First-principles data

[MACE-MPA-0 (machine-learned potential)] Y4Bi3Sb (Pm-3m): minimum optical phonon frequency ω_min at the Γ point (imaginary modes negative) = 45.39 cm^-1
[PBE] B1 ZrN, (001) plane strained biaxially by +1.5%, remaining dimensions unchanged: minimum optical phonon frequency ω_min at the Γ point (imaginary modes negative) = 435.8 cm^-1
[GFN1-xTB (tight binding)] Ga₃PAs₂ (Imm2), -1.5% strain applied along the [001] axis: minimum optical phonon frequency ω_min at the Γ point (imaginary modes negative) = 64.67 cm^-1
[PBEsol] InAl₂Sb₃ (I4̄m2): minimum optical phonon frequency ω_min at the Γ point (imaginary modes negative) = 44.36 cm^-1
[PBEsol] TaS₂, 2D sheet, under an in-plane biaxial strain of +1%: minimum optical phonon frequency ω_min at the Γ point (imaginary modes negative) = 220.4 cm^-1
[r²SCAN+rVV10] L12 PdAu₃ (Pm3̄m): minimum optical phonon frequency ω_min at the Γ point (imaginary modes negative) = 93.84 cm^-1
[PBE] orthorhombic FeS₂, +1.6% strain applied along the [001] axis: minimum optical phonon frequency ω_min at the Γ point (imaginary modes negative) = 214.5 cm^-1
[r²SCAN] CoAl₂ (P3̄m1): minimum optical phonon frequency ω_min at the Γ point (imaginary modes negative) = 176.5 cm^-1